r2SCAN gives V2RuGe (Ama2) a volume per atom of 13.3 Å³/atom.